Simulation summary

zinc-blende Si₀.₅Ge₀.₅, Cᵢ defect, an ordered alloy, charge -1, spin 1/2, about Cs symmetry, nucleus: Ge with 4 Si at 2.42 to 2.51 Å, 3.45 Å from the atom with the most spin
functional: HSE
remark: the isotropic part lacks core polarization
principal ⁷³Ge hyperfine value (smallest in size): -35.1 MHz
principal ⁷³Ge hyperfine value (middle in size): -37.6 MHz
principal ⁷³Ge hyperfine value (largest in size): -38.9 MHz